Simulation summary

ordered In₀.₇₅Ga₀.₂₅N (space group P3m1), point defect Si_N (site 2 of 4), 1/16 substitution by rSCAN (remark: doubtful: it includes the strain energy of another functional's geometry) -> substitution energy 3.83 eV